Crystal, Symmetry, System, Method, Remark, Result
reaction Rh(C2H4)2Cp(g) + 1/2 H2(g) → Rh(s) + CpH(g) + 2 C2H4(g), -, -, ωB97M(2) with measured sublimation enthalpies, the same calculation in ωB97M-V missed its lab check, heat of reaction at 298 K (ΔH) 0.46 eV
gas-phase dissociative ionization e⁻ + Zn(NEtMe) → Zn + NEtMe⁺ (rearranged) + 2 e⁻, -, -, B2GP-PLYP-D3(BJ)//ωB97X-D3(BJ), not checked against measurements, 0 K thermochemical threshold energy 5.62 eV
intermediate in the aqueous cleavage of the Ge-F bond of Ge(OH)3-F by H3PO4, -, "3 further explicit waters, etchant at 1 mol/L, associative path; at this point: adduct", ωB97M-V/SMD//B3LYP-D4, -, Ge(central)–F(leaving) Wiberg index 0.50; IAO net charge q(Ge) of the central atom 1.79 e; leaving F atom charge (IAO) -0.64 e
Li2AgIn, F-43m, r2SCAN structure, HSE06 + Boltzmann transport with a constant relaxation time, the same calculation in r2SCAN missed its lab check on Hall coefficients for a constant mean free path, ordinary low-field Hall coefficient RH at 295 K (negative for electrons) 0.986 ×10⁻¹⁰ m³/C
SiH3(NiPr2) on hydroxylated h-La2O3(0001) (10.0 OH/nm²), -, "molecular adsorption, coverage 0.83 nm⁻²", ωB97M-V//r2SCAN+rVV10, "not checked against measurements; one of several forms of this termination; the surface is metastable, as it has a lower form", "electronic adsorption energy ΔE_ads, exothermic negative -1.00 eV"
glassy InGaZnO4, -, "In atom (neighbours O at 2.03, 2.08, 2.11 and 2.21 Å; nearest metal Ga at 2.95 Å; 2.33 Å from the defect) at an O vacancy (charge +1; the missing O was bonded to 1 In and 2 Ga; nearest metals Ga at 2.2 Å, In at 2.3 Å, Ga at 2.9 Å, In at 2.9 Å and Zn at 3.6 Å)", DFT (r2SCAN), a learned potential made the glass; this form is never the stable one in HSE06, spin-up minus spin-down s-electron count in the atomic PAW sphere 0.057 electrons; p spin population ρp inside the atom's PAW sphere 0.053 electrons; spin-up minus spin-down d occupation in the atom's PAW sphere 0.017 electrons
tantalum monoarsenide (TaAs), I41md, "freestanding 0.69 nm thick membrane with (100) surface orientation, made, 4 ML thick", PBEsol + non-self-consistent spin-orbit coupling on rescaled r2SCAN geometries, -, DOS at EF 0.387 states/(eV atom)
gaseous MoClI⁺, -, "quartet, cation of: chloroiodomolybdenum", ωB97X-D3(BJ), -, harmonic vibrational frequency of mode 1 of 3 (ascending order) 66 cm⁻¹; harmonic vibrational frequency of mode 2 of 3 (ascending order) 292 cm⁻¹; harmonic vibrational frequency of mode 3 of 3 (ascending order) 484 cm⁻¹
"Ca-doped polar orthorhombic (Pca2_1) Hf0.5Zr0.5O2 with Ca on 3.12% of cation sites, compensating vacancies on 1.56% and uncompensated vacancies on 1.56% of the O sites", -, "stress-free, one Zr16Hf15CaO62 SQS, homogeneous ferroelectric reversal, oxygen shifting across the cation planes via the Pbcm phase", r2SCAN+rVV10, -, anion switching displacement relative to the cations (mean) 0.716 angstrom; effective charge per anion over the polarization reversal path -2.01 e
pristine (100) surface of TiN, -, "reaction RuCp2 → Ru(C5H5)* + C5H5* (RuCp2 = bis(cyclopentadienyl)ruthenium), 1.16 nm² supercell", rev-vdW-DF2//r2SCAN+rVV10, not checked against measurements, E(adsorbed products) − E(separated reactants) -1.37 eV
H2 on Mo(110) with 3.6 preadsorbed Br atoms per nm², -, surface cell area 1.12 nm², optB88-vdW//rev-vdW-DF2, the same calculation in rev-vdW-DF2 missed its lab check on clean surfaces, adsorbate binding energy (negative = attractive) -0.33 eV
adsorbate-free monoclinic HfO2(001) surface, -, "ordered monolayer of the phosphonic acid C12H11O3P (R-PO(OH)2 → RPO3H* + H*, R = biphenyl-4-yl, H* on a surface anion), areal density 3.79 nm⁻², 2-molecule supercell", rev-vdW-DF2, this kind of calculation missed its lab check; includes a rearrangement of the surface, "monolayer thickness d between the uppermost atoms of the uncoated substrate and of the molecules, neglecting H 8.9 angstrom"
"Ru(0001), with a quarter layer of O in hcp hollows (2×2)", -, "Cl atom (in Cl3MoO; bonded to Mo) of reacted MoOCl4 (split into Cl3MoO (on O and Ru) and Cl (on Ru)), coverage 0.99 per nm²", r2SCAN on r2SCAN+rVV10 geometries, other products may be lower, "ground-state partial charge on Cl from Bader analysis -0.48 e; Cl Bader charge (core-hole state, incl. hole charge) 0.04 e; screening electrons gained by the adsorbate with the core hole (Bader count, which overstates charge transfer) 0.83"
dissociative electron capture by gaseous SiH(OH)3 to give Si(OH)3⁻ and atomic hydrogen, -, -, r2SCAN-D4//ωB97X-D3(BJ), not checked against measurements, 0 K thermochemical threshold energy 2.79 eV
"Sn-substituted Pca2₁ HfO2, 6.25% of cation sites", -, "(111) film, -2% biaxial strain, one Hf30Sn2O64 SQS", DFT (r2SCAN), not checked against measurements, lattice parameter a 5.204 angstrom; lattice constant b 4.989 angstrom; c-axis length 5.027 angstrom
amorphous Si3N4 surface with 4.3 F/nm² and 4.3 NH/nm², -, "etch step (*N)SiF3 + HF(g) → *NH + SiF4(g) (HF breaking the last Si-N back bond; once the site has reacted with 2 HF), four-coordinate Si site, Si-F = 1.57/1.58/1.58 Å and Si-N = 1.67 Å in the initial state, 1.67 Å bond dissociates, 1.16 nm² periodic cell", r2SCAN+rVV10, "one patch of a glass that a learned potential made; one site of one small amorphous model; the surface is metastable, as it has a lower form", "change in zero-point energy from the adsorbed reactant to the transition state -0.05 eV; zero-point energy difference, transition state minus isolated reactants 0.00 eV; ΔZPE for reactant adsorption 0.05 eV"